DFT results

compound  system  functional  remark  log10 of the prefactor in s⁻¹ (including the zero-point term, 900 °C)
amorphous SiC:H dielectric whose H atomic fraction is 42% (represented by Si40C44H60)  reaction Si-H + H2S → Si-SH + H2 of one molecule with one Si-H bond, at one 1.48 Å bond picked as typical, with the attacked Si bonded to 1 H, 1 C and 2 Si, and the leaving H to 1 Si  transition-state theory on r2SCAN+rVV10  not checked against measurements; the glass is a bond-switching model; no tunnelling or back reaction  13.3